Computed values

LaInTe₂ in No. 160, +2% strain along [112̄0], no Poisson relaxation by GGA-PBEsol => calculated band gap 0.4 eV
Fr₂TlIn₃Cl₆ in No. 38 by r²SCAN (remark: doubtful: the cells may differ in a second way, such as a distortion that only some of them made, so their differences needn't come from the stated change) => highest Gamma-point phonon wavenumber of the calculated cell 171.0 cm⁻¹
Ca₃MgSe₄ in No. 44 by HSE => calculated band gap 2.9 eV
Na2BeGeSe3S in P1, +1.5% biaxial strain in the (001) plane by r²SCAN => E_strain 2.745 meV/atom, average in-plane stress (σxx + σyy)/2 (tensile > 0) 1.145 GPa